At the DFT-PBE level, SnSiC<sub>2</sub> in P-4m2, no. 115 shows an enthalpy of mixing ΔH<sub>mix</sub> from the F-43m end members SiC and SnC of 110.0 meV atom⁻¹.